Relaxed structures from a DFT study of C on Si's site near the interface of SiO2 on the polar faces of 4H-SiC (model 3)

They can include metastable forms and reference structures, such as a clean host or a free molecule. Learned potentials proposed many of the starting structures, and made any amorphous part.

A periodic cell (C92H8O62Si118, charge -2), relaxed in r2SCAN:
280
Lattice="11.0972 0 0 -0.4268 11.089 0 -0.2774 0.1456 26.3739" pbc="T T T"
C 4.106 4.513 0.613
C 3.221 7.546 0.605
C 7.964 0.799 0.686
C 5.025 1.554 0.714
C 7.128 3.775 0.687
C 5.487 9.645 0.663
C 10.456 11.082 0.686
C 10.12 2.989 0.753
C 1.148 5.159 0.761
C 9.283 5.964 0.797
C 6.28 6.706 0.762
C 0.307 8.181 0.806
C 8.445 8.945 0.844
C 1.996 2.032 0.93
C 2.362 10.569 0.995
Si 9.743 1.218 1.263
Si 6.715 2.036 1.323
Si 3.706 2.735 1.286
Si 8.853 4.233 1.325
Si 5.83 4.983 1.307
Si 2.84 5.756 1.269
Si 7.999 7.194 1.349
Si 4.985 7.958 1.295
Si 4.174 10.925 1.308
Si 0.729 3.405 1.392
Si -0.108 6.446 1.363
Si 1.974 8.755 1.408
Si 10.175 9.479 1.385
Si 7.143 10.183 1.371
C 2.295 0.741 1.796
C 1.598 0.546 3.195
C 9.689 1.282 3.204
C 6.713 2.035 3.216
C 3.74 2.825 3.193
C 8.844 4.241 3.224
C 5.854 4.989 3.201
C 2.868 5.745 3.183
C 7.999 7.211 3.237
C 4.996 7.942 3.197
C 7.152 10.166 3.248
C 4.21 10.873 3.212
C 0.732 3.505 3.261
C -0.109 6.457 3.253
C 2.026 8.671 3.278
C 10.145 9.413 3.277
Si 3.308 1.049 3.667
Si 0.318 1.75 3.814
Si 8.43 2.509 3.833
Si 5.428 3.27 3.831
Si 2.454 4.009 3.829
Si 7.567 5.478 3.833
Si 4.572 6.22 3.822
Si 6.711 8.438 3.838
Si 0.748 9.938 3.85
Si 6.297 0.303 3.854
Si 10.556 4.734 3.859
Si 1.596 6.958 3.863
Si 9.714 7.702 3.863
Si 3.737 9.183 3.853
Si 8.871 10.655 3.852
C 3.331 1.051 5.716
C 0.331 1.772 5.737
C 8.436 2.518 5.743
C 5.447 3.265 5.734
C 2.459 4.008 5.737
C 7.573 5.479 5.74
C 4.581 6.221 5.731
C 6.715 8.431 5.744
C 6.305 0.303 5.753
C 10.564 4.742 5.76
C 1.603 6.955 5.765
C 9.716 7.697 5.768
C 3.738 9.178 5.755
C 0.759 9.926 5.765
C 8.861 10.648 5.759
Si 6.725 2.028 6.347
Si 3.736 2.756 6.334
Si 5.861 4.988 6.345
Si 4.155 10.917 6.348
Si 1.633 0.563 6.352
Si 9.724 1.284 6.351
Si 0.755 3.502 6.35
Si 8.86 4.246 6.351
Si 2.88 5.724 6.364
Si -0.101 6.467 6.377
Si 8.005 7.206 6.357
Si 5.007 7.944 6.36
Si 2.031 8.687 6.372
Si 10.15 9.427 6.375
Si 7.154 10.155 6.359
C 9.721 1.283 8.247
C 6.722 2.023 8.24
C 3.733 2.774 8.243
C 8.869 4.251 8.244
C 5.862 4.991 8.242
C 1.607 0.557 8.28
C 0.759 3.51 8.262
C 2.881 5.728 8.267
C -0.093 6.477 8.28
C 8.012 7.206 8.253
C 5.008 7.937 8.261
C 2.03 8.682 8.284
C 10.149 9.423 8.289
C 7.157 10.143 8.259
C 4.162 10.896 8.257
Si 7.154 3.756 8.832
Si 10.996 0.061 8.907
Si 8.012 0.786 8.85
Si 5 1.538 8.859
Si 2.041 2.281 8.897
Si 10.147 3.003 8.861
Si 4.15 4.489 8.875
Si 1.178 5.237 8.896
Si 9.298 5.982 8.874
Si 6.306 6.717 8.862
Si 3.301 7.445 8.906
Si 0.33 8.201 8.928
Si 8.447 8.921 8.905
Si 5.442 9.664 8.872
Si 2.457 10.409 8.897
C 8.004 0.773 10.734
C 7.16 3.757 10.704
C 6.316 6.718 10.749
C -0.113 0.067 10.836
C 4.994 1.537 10.756
C 2.043 2.29 10.823
C 10.148 2.994 10.753
C 4.145 4.492 10.781
C 1.174 5.242 10.809
C 9.316 5.986 10.768
C 3.296 7.437 10.83
C 8.456 8.909 10.833
C 5.442 9.654 10.769
C 2.455 10.409 10.808
C 0.336 8.212 10.863
Si 6.721 2.023 11.278
Si 8.88 4.248 11.305
Si 5.873 4.988 11.303
Si 1.607 0.561 11.429
Si 9.668 1.294 11.417
Si 0.739 3.516 11.404
Si 8.023 7.163 11.429
Si 5.022 7.924 11.384
Si 7.154 10.142 11.381
Si 4.171 10.894 11.385
Si 3.759 2.781 11.457
Si 2.87 5.705 11.464
Si -0.086 6.481 11.455
Si 2.049 8.701 11.484
Si 10.15 9.441 11.505
C 6.717 2.002 13.095
C 8.907 4.26 13.134
C 5.857 4.992 13.125
C 1.608 0.593 13.322
C 0.709 3.523 13.293
C 5.028 7.888 13.266
C 7.141 10.116 13.265
C 4.192 10.888 13.28
C 9.614 1.304 13.353
C 2.865 5.682 13.437
C -0.061 6.492 13.386
C 8.029 7.117 13.365
C 2.082 8.727 13.433
C 3.792 2.787 13.451
C 10.156 9.466 13.481
Si 6.326 0.34 13.776
Si 0.241 1.799 13.838
Si 6.741 8.358 13.842
Si 3.362 1.03 13.916
Si 8.285 2.659 13.858
Si 5.648 3.306 13.889
Si 10.514 4.765 13.885
Si 7.538 5.272 13.881
Si 4.632 6.145 13.859
Si 2.389 3.92 14.04
Si 1.651 7.001 14.035
Si 9.717 7.689 14.014
Si 3.856 9.166 13.964
Si 8.78 10.666 13.998
Si 0.808 9.998 14.066
C 7.166 3.733 15.111
O 6.453 0.562 15.399
O 3.425 0.851 15.544
O 0.095 1.864 15.456
O 10.214 4.831 15.522
O 4.85 5.947 15.475
H 9.704 7.655 15.499
O 6.706 8.254 15.472
O 4.226 9.143 15.604
O 8.461 10.681 15.639
O 2.049 3.642 15.681
O 1.776 7.194 15.68
O 1.017 10.247 15.719
H 7.173 3.725 16.196
Si 1.014 2.648 16.521
Si 5.551 8.742 16.496
Si 7.114 11.104 16.462
Si 2.404 0.17 16.596
Si 10.514 4.88 17.107
Si 4.718 6.038 17.072
Si 1.869 6.75 17.233
O 1.707 1.449 17.342
O 6.3 9.948 17.284
O 7.928 1.184 17.49
O -0.003 3.422 17.515
O 0.6 5.857 17.509
O 3.185 5.868 17.499
O 5.221 7.525 17.511
O 5.52 4.839 17.778
O 2.733 10.532 17.813
O 9.325 5.492 18.027
O 1.829 7.848 18.419
Si 7.628 1.65 18.991
O 7.065 3.169 19.012
Si 5.74 4.08 19.19
O 10.51 7.638 19.424
Si 2.592 10.523 19.429
Si 9.628 6.257 19.458
O 4.486 3.143 19.602
O 6.533 0.677 19.701
Si 0.913 8.212 19.724
O 9.014 1.573 19.822
O 1.161 9.825 19.825
O 3.842 9.603 19.917
O 8.175 6.664 20.017
O 3.07 0.931 20.062
O 5.97 5.211 20.314
O 10.427 5.154 20.352
O 5.882 7.856 20.532
Si 3.852 2.179 20.758
Si 6.768 6.53 20.801
Si 4.778 8.925 21.058
O 1.357 7.622 21.169
Si 6.282 0.601 21.32
Si 9.073 1.663 21.442
O 5.024 1.543 21.676
O 2.929 3.075 21.722
O 9.422 3.181 21.834
Si 10.363 4.486 21.831
O 5.582 10.156 21.753
O 7.598 1.245 21.991
O 10.138 0.646 22.076
O 2.78 5.71 22.105
O 3.801 8.131 22.051
Si 2.452 7.286 22.327
O 0.703 4.136 22.446
O 7.093 6.311 22.367
Si 2.307 4.255 22.64
O 9.65 5.583 22.754
O 8.769 9.644 23.314
Si 8.253 5.963 23.438
Si 9.526 11.073 23.557
O 1.968 7.634 23.859
O 2.734 4.169 24.204
O -0.126 11.102 24.246
O 8.605 7.265 24.291
O 8.946 0.87 24.442
O 6.384 8.621 24.427
Si 8 8.735 24.418
O 7.831 4.834 24.479
O 5.304 4.255 24.605
O 7.025 2.415 24.675
O 3.908 9.141 24.678
O 5.919 11.099 24.651
O 3.994 6.439 24.763
Si 3.908 4.854 25.137
Si 3.109 7.777 25.082
Si 7.534 0.993 25.217
Si 6.751 3.882 25.216
Si 5.351 9.673 25.187
Si 0.714 0.402 25.804
O 8.409 9.386 25.81
O 1.338 1.941 25.893
H 4.762 1.689 25.99
H 9.903 3.166 26.03
H 0.816 5.291 26.036
H 6.029 6.853 26.04
O 1.672 10.599 25.964
H 9.038 6.125 26.082
H 0.048 8.354 26.082

A periodic cell (C92H8O62Si118, charge -1, net moment 1 μB), relaxed in r2SCAN:
280
Lattice="11.0972 0 0 -0.4268 11.089 0 -0.2774 0.1456 26.3739" pbc="T T T"
C 4.093 4.503 0.613
C 3.222 7.542 0.601
C 7.97 0.797 0.679
C 5.015 1.548 0.716
C 10.118 2.992 0.744
C 7.123 3.772 0.682
C 5.471 9.65 0.669
C 10.487 11.091 0.687
C 1.146 5.161 0.754
C 9.28 5.965 0.791
C 6.275 6.706 0.758
C 0.305 8.179 0.798
C 8.445 8.953 0.832
C 1.971 2.013 0.923
C 2.33 10.569 0.989
Si 9.741 1.228 1.26
Si 6.716 2.035 1.317
Si 3.704 2.745 1.278
Si 8.847 4.236 1.32
Si 5.828 4.981 1.305
Si 2.836 5.756 1.269
Si 7.998 7.196 1.342
Si 4.981 7.954 1.296
Si 4.171 10.916 1.307
Si 0.72 3.417 1.386
Si -0.113 6.444 1.36
Si 1.973 8.738 1.403
Si 10.176 9.47 1.383
Si 7.14 10.186 1.367
C 2.019 0.655 1.69
C 1.665 0.565 3.172
C 9.708 1.28 3.196
C 6.721 2.033 3.209
C 3.735 2.786 3.191
C 8.847 4.241 3.218
C 5.852 4.988 3.198
C 2.873 5.739 3.181
C -0.106 6.459 3.248
C 8.003 7.215 3.231
C 4.998 7.947 3.196
C 7.152 10.167 3.243
C 4.186 10.896 3.215
C 0.735 3.509 3.255
C 2.031 8.666 3.273
C 10.159 9.426 3.271
Si 3.339 1.056 3.842
Si 0.33 1.762 3.818
Si 8.439 2.51 3.832
Si 5.437 3.267 3.828
Si 2.454 4.007 3.829
Si 7.57 5.479 3.833
Si 4.574 6.222 3.826
Si 6.715 8.437 3.84
Si 6.303 0.306 3.853
Si 10.556 4.738 3.86
Si 1.598 6.952 3.866
Si 9.72 7.705 3.863
Si 3.737 9.18 3.855
Si 0.764 9.933 3.855
Si 8.874 10.657 3.854
C 6.304 0.302 5.749
C 0.338 1.771 5.734
C 8.44 2.517 5.737
C 5.447 3.263 5.73
C 2.463 4.008 5.735
C 7.576 5.48 5.735
C 4.584 6.222 5.729
C 6.719 8.431 5.741
C 3.327 1.05 5.753
C 10.568 4.742 5.757
C 1.606 6.956 5.763
C 9.719 7.698 5.763
C 3.741 9.179 5.754
C 0.765 9.929 5.763
C 8.864 10.649 5.755
Si 6.729 2.028 6.35
Si 5.865 4.99 6.348
Si 1.617 0.558 6.381
Si 9.725 1.284 6.355
Si 3.742 2.775 6.357
Si 0.758 3.505 6.357
Si 8.862 4.246 6.354
Si 2.884 5.727 6.37
Si -0.099 6.468 6.381
Si 8.009 7.206 6.359
Si 5.012 7.942 6.365
Si 2.034 8.685 6.38
Si 10.15 9.426 6.38
Si 7.157 10.153 6.363
Si 4.17 10.903 6.37
C 9.724 1.283 8.245
C 6.724 2.023 8.237
C 3.736 2.775 8.248
C 8.872 4.251 8.241
C 5.864 4.991 8.239
C 1.609 0.557 8.287
C 0.761 3.51 8.261
C 2.883 5.728 8.265
C -0.09 6.477 8.278
C 8.015 7.207 8.251
C 5.011 7.938 8.26
C 2.032 8.683 8.284
C 10.152 9.424 8.286
C 7.16 10.143 8.257
C 4.164 10.896 8.261
Si 7.157 3.757 8.835
Si 10.994 0.06 8.916
Si 8.015 0.786 8.854
Si 5.006 1.539 8.867
Si 2.042 2.284 8.908
Si 10.149 3.004 8.865
Si 4.154 4.492 8.883
Si 1.18 5.238 8.901
Si 9.3 5.982 8.877
Si 6.309 6.717 8.866
Si 3.304 7.445 8.911
Si 0.331 8.2 8.933
Si 8.449 8.92 8.909
Si 5.447 9.662 8.879
Si 2.459 10.406 8.907
C 8.006 0.773 10.733
C 7.162 3.758 10.703
C 6.319 6.719 10.748
C -0.111 0.067 10.836
C 4.996 1.538 10.757
C 2.046 2.291 10.824
C 10.15 2.995 10.752
C 4.147 4.493 10.782
C 1.176 5.242 10.809
C 9.318 5.986 10.767
C 3.298 7.438 10.829
C 8.459 8.909 10.831
C 5.445 9.654 10.77
C 2.457 10.409 10.809
C 0.338 8.213 10.863
Si 6.724 2.024 11.283
Si 8.882 4.249 11.309
Si 5.876 4.989 11.307
Si 1.608 0.562 11.435
Si 9.67 1.295 11.422
Si 0.74 3.517 11.408
Si 8.025 7.163 11.433
Si 5.024 7.923 11.389
Si 7.157 10.142 11.384
Si 4.173 10.894 11.39
Si 3.761 2.782 11.464
Si 2.872 5.705 11.469
Si -0.085 6.481 11.459
Si 2.05 8.701 11.489
Si 10.152 9.441 11.51
C 6.719 2.002 13.097
C 8.908 4.26 13.134
C 5.859 4.993 13.126
C 1.61 0.594 13.323
C 0.711 3.523 13.293
C 5.03 7.888 13.267
C 7.143 10.116 13.265
C 4.194 10.889 13.28
C 9.616 1.304 13.353
C 2.866 5.683 13.436
C -0.06 6.493 13.385
C 8.031 7.117 13.365
C 2.083 8.728 13.432
C 3.794 2.788 13.451
C 10.158 9.466 13.48
Si 6.327 0.34 13.778
Si 0.242 1.8 13.841
Si 6.743 8.358 13.845
Si 3.363 1.03 13.919
Si 8.287 2.659 13.861
Si 5.65 3.306 13.892
Si 10.516 4.765 13.887
Si 7.54 5.272 13.883
Si 4.634 6.145 13.863
Si 2.39 3.921 14.043
Si 1.653 7.001 14.037
Si 9.718 7.69 14.016
Si 3.857 9.166 13.967
Si 8.781 10.666 14
Si 0.809 9.999 14.069
C 7.168 3.735 15.112
O 6.454 0.561 15.398
O 3.426 0.851 15.545
O 0.095 1.867 15.456
O 10.213 4.831 15.52
O 4.851 5.945 15.476
H 9.705 7.656 15.5
O 6.707 8.254 15.473
O 4.227 9.144 15.604
O 8.462 10.68 15.638
O 2.05 3.643 15.68
O 1.776 7.195 15.678
O 1.017 10.248 15.718
H 7.175 3.727 16.198
Si 1.014 2.649 16.524
Si 5.551 8.743 16.498
Si 7.115 11.104 16.462
Si 2.404 0.171 16.598
Si 10.512 4.881 17.107
Si 4.716 6.039 17.074
Si 1.868 6.752 17.233
O 1.708 1.45 17.342
O 6.301 9.949 17.284
O 7.927 1.188 17.485
O -0.002 3.425 17.516
O 0.596 5.862 17.507
O 3.183 5.869 17.498
O 5.219 7.526 17.511
O 5.519 4.842 17.782
O 2.732 10.532 17.813
O 9.321 5.492 18.025
O 1.828 7.85 18.418
Si 7.623 1.651 18.985
O 7.059 3.168 19.014
Si 5.737 4.083 19.193
O 10.507 7.641 19.421
Si 2.587 10.525 19.428
Si 9.623 6.262 19.452
O 4.481 3.148 19.607
O 6.535 0.673 19.699
Si 0.908 8.216 19.718
O 9.011 1.577 19.816
O 1.157 9.828 19.826
O 3.835 9.604 19.92
O 8.171 6.671 20.012
O 3.068 0.932 20.064
O 5.971 5.21 20.322
O 10.417 5.161 20.354
O 5.875 7.858 20.526
Si 3.852 2.177 20.758
Si 6.766 6.536 20.793
Si 4.773 8.925 21.054
O 1.353 7.623 21.166
Si 6.282 0.596 21.315
Si 9.067 1.668 21.431
O 5.027 1.543 21.675
O 2.93 3.067 21.732
O 9.407 3.185 21.835
Si 10.354 4.487 21.826
O 5.577 10.154 21.757
O 7.602 1.23 21.994
O 10.142 0.658 22.067
O 2.777 5.706 22.106
O 3.801 8.128 22.055
Si 2.45 7.283 22.315
O 0.695 4.128 22.439
O 7.095 6.332 22.365
Si 2.296 4.251 22.63
O 9.649 5.575 22.768
O 8.764 9.647 23.302
Si 8.251 5.975 23.433
Si 9.523 11.073 23.532
O 1.972 7.624 23.858
O 2.712 4.171 24.205
O -0.125 11.087 24.228
O 8.614 7.271 24.295
Si 8.011 8.739 24.416
O 8.965 0.86 24.455
O 7.804 4.862 24.485
O 6.396 8.625 24.46
O 5.285 4.219 24.61
O 7.05 2.421 24.67
O 3.912 9.134 24.679
O 5.917 11.106 24.658
O 4.004 6.428 24.775
Si 3.895 4.84 25.126
Si 3.112 7.767 25.07
Si 7.543 0.995 25.206
Si 6.746 3.884 25.206
Si 5.348 9.678 25.183
Si 0.73 0.401 25.763
O 8.442 9.401 25.805
O 1.352 1.946 25.878
O 1.691 10.6 25.949
H 4.74 1.677 25.992
H 9.9 3.171 26.021
H 0.816 5.295 26.029
H 6.024 6.854 26.036
H 9.037 6.126 26.076
H 0.047 8.348 26.074

A periodic cell (C92H8O62Si118, charge +1, net moment 1 μB), relaxed in r2SCAN:
280
Lattice="11.0972 0 0 -0.4268 11.089 0 -0.2774 0.1456 26.3739" pbc="T T T"
C 4.081 4.437 0.606
C 3.287 7.446 0.575
C 8.041 0.786 0.669
C 5.023 1.522 0.697
C 10.127 3.009 0.737
C 7.129 3.759 0.67
C 1.158 5.181 0.741
C 6.312 6.695 0.746
C 5.54 9.632 0.67
C 2.568 10.269 0.705
C 9.296 5.962 0.779
C 0.333 8.166 0.775
C 8.554 9.003 0.819
C 0.207 0.111 0.923
C 1.889 1.977 0.931
Si 9.746 1.288 1.313
Si 6.736 2.034 1.311
Si 3.703 2.705 1.304
Si 8.832 4.249 1.323
Si 5.836 4.964 1.3
Si 2.866 5.713 1.266
Si 8.034 7.206 1.335
Si 5.02 7.929 1.292
Si 4.235 10.881 1.274
Si 0.685 3.503 1.401
Si -0.113 6.442 1.361
Si 2.031 8.611 1.354
Si 7.192 10.179 1.366
Si 10.26 9.445 1.458
C 1.339 0.784 1.698
C 1.569 0.589 3.149
C 9.708 1.285 3.206
C 6.716 2.026 3.194
C 3.721 2.776 3.183
C 8.844 4.242 3.212
C 5.848 4.982 3.187
C 2.874 5.736 3.172
C -0.106 6.465 3.24
C 8.01 7.22 3.219
C 5.004 7.942 3.184
C 2.032 8.68 3.227
C 7.157 10.166 3.233
C 4.158 10.891 3.172
C 0.727 3.518 3.254
C 10.161 9.422 3.298
Si 6.29 0.303 3.845
Si 3.311 1.056 3.814
Si 8.418 2.521 3.847
Si 5.435 3.263 3.83
Si 2.451 4.017 3.843
Si 7.563 5.482 3.836
Si 4.576 6.22 3.829
Si 6.715 8.434 3.845
Si 3.738 9.172 3.843
Si 0.278 1.817 3.895
Si 10.544 4.755 3.876
Si 1.599 6.955 3.865
Si 9.714 7.693 3.885
Si 0.755 9.918 3.876
Si 8.861 10.654 3.881
C 6.288 0.299 5.731
C 3.296 1.042 5.711
C 8.427 2.518 5.734
C 5.434 3.259 5.718
C 2.452 4.01 5.73
C 7.568 5.48 5.727
C 4.578 6.22 5.721
C 6.714 8.431 5.734
C 3.733 9.175 5.733
C 0.319 1.784 5.761
C 10.56 4.747 5.756
C 1.601 6.961 5.751
C 9.713 7.698 5.765
C 0.76 9.929 5.76
C 8.856 10.653 5.759
Si 1.603 0.557 6.396
Si 9.703 1.287 6.382
Si 6.714 2.025 6.355
Si 3.727 2.771 6.353
Si 0.75 3.52 6.383
Si 8.852 4.25 6.364
Si 5.857 4.988 6.352
Si 2.88 5.731 6.376
Si -0.103 6.473 6.394
Si 7.999 7.205 6.371
Si 5.006 7.94 6.367
Si 2.033 8.684 6.389
Si 10.141 9.425 6.396
Si 7.143 10.151 6.371
Si 4.153 10.898 6.361
C 6.714 2.021 8.229
C 3.724 2.769 8.233
C 8.863 4.252 8.237
C 5.855 4.989 8.231
C 8.007 7.206 8.248
C 4.151 10.898 8.243
C 1.598 0.557 8.283
C 9.712 1.285 8.25
C 0.753 3.514 8.265
C 2.875 5.728 8.259
C -0.096 6.479 8.276
C 5.002 7.938 8.25
C 2.025 8.683 8.278
C 10.144 9.425 8.285
C 7.149 10.144 8.251
Si 7.148 3.756 8.839
Si 10.984 0.061 8.928
Si 8.002 0.785 8.863
Si 4.996 1.538 8.868
Si 2.034 2.284 8.916
Si 10.139 3.007 8.877
Si 4.145 4.49 8.883
Si 1.174 5.242 8.914
Si 9.292 5.983 8.885
Si 6.3 6.717 8.87
Si 3.298 7.444 8.918
Si 0.324 8.201 8.943
Si 8.439 8.92 8.916
Si 5.435 9.662 8.879
Si 2.451 10.406 8.911
C 7.997 0.773 10.731
C 4.987 1.537 10.749
C 7.155 3.757 10.698
C 6.31 6.718 10.744
C 10.977 0.068 10.835
C 2.038 2.291 10.82
C 10.142 2.996 10.752
C 4.139 4.49 10.774
C 1.169 5.244 10.809
C 9.311 5.986 10.766
C 3.291 7.437 10.825
C 8.45 8.909 10.828
C 5.435 9.654 10.762
C 2.449 10.409 10.804
C 0.33 8.214 10.86
Si 6.715 2.024 11.286
Si 8.873 4.249 11.315
Si 5.867 4.988 11.309
Si 1.6 0.562 11.44
Si 9.661 1.295 11.429
Si 0.733 3.518 11.415
Si 8.017 7.163 11.439
Si 5.015 7.922 11.393
Si 7.148 10.141 11.388
Si 4.165 10.894 11.392
Si 3.754 2.781 11.468
Si 2.866 5.705 11.476
Si -0.092 6.482 11.467
Si 2.043 8.701 11.494
Si 10.144 9.441 11.517
C 6.711 2.003 13.094
C 8.901 4.26 13.135
C 5.852 4.992 13.124
C 1.602 0.594 13.321
C 0.705 3.523 13.293
C 5.022 7.887 13.265
C 7.135 10.116 13.261
C 4.186 10.889 13.274
C 9.609 1.304 13.353
C 3.787 2.787 13.445
C 2.862 5.682 13.435
C -0.066 6.493 13.385
C 8.023 7.117 13.364
C 2.076 8.727 13.428
C 10.151 9.466 13.478
Si 6.319 0.339 13.776
Si 0.235 1.8 13.846
Si 6.735 8.358 13.848
Si 3.357 1.03 13.919
Si 8.279 2.659 13.863
Si 5.643 3.306 13.893
Si 10.51 4.765 13.891
Si 7.531 5.271 13.885
Si 4.63 6.143 13.87
Si 2.384 3.919 14.045
Si 1.649 7.001 14.039
Si 9.711 7.69 14.02
Si 3.85 9.167 13.967
Si 8.773 10.666 14.001
Si 0.803 9.999 14.071
C 7.159 3.734 15.112
O 6.445 0.561 15.392
O 3.422 0.851 15.541
O 0.09 1.868 15.459
O 10.209 4.831 15.521
O 4.858 5.934 15.48
H 9.697 7.658 15.502
O 6.696 8.257 15.473
O 4.218 9.149 15.599
O 8.453 10.678 15.635
O 2.048 3.639 15.677
O 1.783 7.195 15.676
O 1.016 10.247 15.716
H 7.165 3.727 16.197
Si 1.014 2.647 16.527
Si 5.54 8.747 16.499
Si 7.106 11.102 16.458
Si 2.403 0.17 16.597
Si 10.516 4.883 17.107
Si 4.718 6.038 17.08
Si 1.876 6.748 17.231
O 1.707 1.446 17.343
O 6.29 9.954 17.285
O 7.916 1.195 17.473
O 0.005 3.43 17.52
O 0.591 5.876 17.505
O 3.182 5.851 17.492
O 5.202 7.532 17.511
O 5.534 4.866 17.816
O 2.738 10.532 17.811
O 9.327 5.489 18.033
O 1.853 7.847 18.419
Si 7.624 1.651 18.973
O 7.07 3.168 19.032
Si 5.759 4.098 19.219
Si 9.639 6.276 19.444
O 10.529 7.649 19.423
Si 2.602 10.527 19.423
O 4.5 3.17 19.645
O 6.552 0.667 19.706
Si 0.931 8.217 19.712
O 9.021 1.563 19.797
O 1.178 9.827 19.839
O 3.848 9.604 19.92
O 8.195 6.698 20.011
O 3.103 0.928 20.071
O 6.02 5.208 20.366
O 10.42 5.185 20.375
O 5.891 7.869 20.494
Si 3.883 2.169 20.769
Si 6.793 6.563 20.784
Si 4.79 8.921 21.037
O 1.375 7.616 21.168
Si 6.304 0.579 21.317
Si 9.079 1.67 21.401
O 5.065 1.542 21.692
O 2.941 3.025 21.763
O 9.391 3.184 21.821
Si 10.348 4.48 21.822
O 5.586 10.141 21.773
O 7.649 1.171 22.011
O 3.837 8.101 22.049
O 10.197 0.701 22.057
O 2.795 5.674 22.099
Si 2.485 7.256 22.285
O 0.689 4.104 22.432
O 7.134 6.438 22.372
Si 2.289 4.226 22.611
O 9.645 5.522 22.82
O 8.819 9.655 23.276
Si 8.261 6.018 23.435
Si 9.553 11.086 23.482
O 2.046 7.575 23.86
O 2.675 4.152 24.207
O -0.101 11.054 24.223
O 8.721 7.288 24.315
Si 8.131 8.757 24.432
O 9.068 0.833 24.513
O 7.7 4.974 24.512
O 6.525 8.641 24.548
O 5.247 4.041 24.625
O 7.204 2.451 24.656
O 4.008 9.068 24.692
O 5.969 11.118 24.674
O 4.098 6.344 24.765
Si 3.206 7.684 25.034
Si 3.893 4.761 25.103
Si 7.61 1.003 25.184
Si 6.748 3.878 25.187
Si 5.422 9.67 25.188
Si 0.855 0.402 25.666
O 8.63 9.46 25.803
O 1.827 10.622 25.806
O 1.359 1.967 25.891
H 4.737 1.678 25.973
H 9.89 3.184 26.014
H 0.819 5.302 26.017
H 6.056 6.84 26.025
H 9.048 6.121 26.064
H 0.025 8.332 26.052
